Computed values

orthorhombic MgZnO2 (Pmc2₁) doped with Sb at 3.12% of the Zn sites, i.e. 6.6×10²⁰ Sb per cm³, ordered alloy, periodic array of neutral dopants, at the undoped r2SCAN lattice, site symmetry m by r²SCAN (remark: not checked against measurements; another form is close in energy, and other methods may prefer it) → lattice strain along a if the cell were freed 0.292 %, lattice strain along b if the cell were freed 0.452 %, lattice strain along c if the cell were freed 0.322 %, linear lattice strain per dopant density 5.37 Å³, calculated change in the band gap from the dopants' lattice strain alone -0.035 eV